Simulation summary

crystal & space group & case & method & result \\
\hline
orthorhombic Te₂V₂O₉ & Fdd2, orthorhombic & under biaxial strain of +1% in the (001) plane & DFT-PBE & strain energy per atom 0.172 meV/atom; mean in-plane normal stress in the tension-positive convention 0.486 GPa \\
MgCdZn3O5 & R3m & +1.5% biaxial strain in the (10-10) plane & DFT-PBE & strain energy per atom 2.915 meV/atom; mean in-plane normal stress in the tension-positive convention 2.544 GPa \\
wurtzite boron nitride & - & -3% axial strain in the [112̄0] direction & PET-OMAD-S (machine-learned potential) & strain energy per atom 14.73 meV/atom; longitudinal stress in uniaxial tension (+) or compression (−) -27.42 GPa \\
rhombohedral NbMoAl₁₀ & R3̄, rhombohedral & -1% axial strain in the [0001] direction & PET-OMat-S (machine-learned potential) & strain energy per atom 0.890 meV/atom; longitudinal stress in uniaxial tension (+) or compression (−) -1.712 GPa \\
orthorhombic MgZn₂O₃ & Cmc2₁, orthorhombic & under biaxial strain of -1.5% in the (001) plane & rigid-ion Morse (force field) & strain energy per atom 2.976 meV/atom; mean in-plane normal stress in the tension-positive convention -2.743 GPa \\
MgZnHgTe3 & Imm2 & +1% biaxial strain in the (001) plane & SevenNet-l3i5+D3(BJ) (machine-learned potential) & strain energy per atom 0.691 meV/atom; mean in-plane normal stress in the tension-positive convention 0.340 GPa \\
rhombohedral TiZr₂Al & R3̄m, rhombohedral & +1.6% axial strain in the [112̄0] direction & SevenNet-0 (machine-learned potential) & strain energy per atom -0.114 meV/atom; longitudinal stress in uniaxial tension (+) or compression (−) -0.111 GPa \\
orthorhombic lanthanum tantalate & - & under biaxial strain of +3.6% in the (001) plane, other dimensions fixed & WC & strain energy per atom 33.23 meV/atom; mean in-plane normal stress in the tension-positive convention 9.836 GPa \\
orthorhombic Ti₂N₂ClBr & Pmm2, orthorhombic & under biaxial strain of -0.75% in the (001) plane & PBE+D3(BJ) & strain energy per atom 1.562 meV/atom; mean in-plane normal stress in the tension-positive convention -1.843 GPa \\
trigonal ordered Mg₀.₅Zn₀.₅O & P3m1, trigonal & under biaxial strain of +2% in the (0001) plane, other dimensions fixed & DFT-PBE & strain energy per atom 8.262 meV/atom; mean in-plane normal stress in the tension-positive convention 5.358 GPa \\
rhombohedral Bi₃SbSe₃Te₃ & R3m, rhombohedral & strained +3% in shear between [112̄0] and [11̄00] & PBE+D3(BJ) & strain energy per atom 2.585 meV/atom; shear stress component 0.910 GPa \\
hexagonal Ba₄OBr₆ & P6₃mc, hexagonal & -1.5% axial strain in the [0001] direction & PET-OMat-S (machine-learned potential) & strain energy per atom 0.661 meV/atom; longitudinal stress in uniaxial tension (+) or compression (−) -0.397 GPa \\
hexagonal cadmium selenide & - & -1.5% axial strain in the [112̄0] direction & Stillinger-Weber (force field) & strain energy per atom 1.610 meV/atom; longitudinal stress in uniaxial tension (+) or compression (−) -1.247 GPa \\
monoclinic FeNi₃B₃ & Cc, monoclinic & under biaxial strain of +1.6% in the (001) plane & SevenNet-l3i5 (machine-learned potential) & strain energy per atom 5.209 meV/atom; mean in-plane normal stress in the tension-positive convention 5.833 GPa \\
cristobalite-type germania & P4₁2₁2, tetragonal & under biaxial strain of +1.2% in the (001) plane & DFT-PBEsol & strain energy per atom 0.254 meV/atom; mean in-plane normal stress in the tension-positive convention 0.521 GPa \\
trigonal Pb₅Ge₁₁ & P3m1, trigonal & under biaxial strain of +1% in the (0001) plane & DFT-r2SCAN & strain energy per atom 1.627 meV/atom; mean in-plane normal stress in the tension-positive convention 1.052 GPa \\
rhombohedral MnFeCo₃Ni₃ & R3̄m, rhombohedral & under biaxial strain of -0.75% in the (0001) plane & MEAM (force field) & strain energy per atom 1.399 meV/atom; mean in-plane normal stress in the tension-positive convention -2.697 GPa \\
tetragonal BTO & - & under biaxial strain of -1.2% in the (110) plane & DFT-PBE & strain energy per atom 2.879 meV/atom; mean in-plane normal stress in the tension-positive convention -2.976 GPa \\
wurtzite GaAs & P63mc & -2% biaxial strain in the (10-10) plane & PBEsol+D3 & strain energy per atom 8.978 meV/atom; mean in-plane normal stress in the tension-positive convention -3.248 GPa \\
rhombohedral Cd₂AsI & R3̄m, rhombohedral & under biaxial strain of +2% in the (101̄0) plane, other dimensions fixed & PET-OMat-S (machine-learned potential) & strain energy per atom 5.583 meV/atom; mean in-plane normal stress in the tension-positive convention 1.496 GPa \\
cubic Sc₃PbC & Pm3̄m, cubic & under biaxial strain of -1.5% in the (001) plane & PET-MAD-S 1.6 (machine-learned potential) & strain energy per atom 5.910 meV/atom; mean in-plane normal stress in the tension-positive convention -3.516 GPa \\
rhombohedral bismuth cobaltite (BiCoO₃) & R3c, rhombohedral & under biaxial strain of +2% in the (0001) plane, other dimensions fixed & MACE-MPA-0 (machine-learned potential) & strain energy per atom 6.350 meV/atom; mean in-plane normal stress in the tension-positive convention 3.994 GPa \\
monoclinic B₈N₇P & Cm, monoclinic & +1.6% axial strain along [100] at fixed cross-section & DFT-PBE & strain energy per atom 3.839 meV/atom; longitudinal stress in uniaxial tension (+) or compression (−) 11.83 GPa \\
monoclinic Sb₄Se₃SI₄ & Pm, monoclinic & -2% axial strain in the [100] direction & PBE+D3(BJ) & strain energy per atom 1.133 meV/atom; longitudinal stress in uniaxial tension (+) or compression (−) -0.577 GPa \\